DFT results

CuAu-type InGaAs2, defect pair of a substitutional tellurium impurity at the arsenic site and a missing arsenic atom, In and Ga in alternate (001) planes (the real alloy is mostly random), charge 0, atom: As with 2 Ga at 2.43 to 2.47 Å and 2 In at 2.62 Å, 4.0 Å from the defect
functional: HSE06 ΔSCF on r2SCAN geometries
remark: such values missed their lab check; one k-point can split like atoms by about 0.3 eV
As 3d XPS chemical shift relative to the defect-free host: -0.31 eV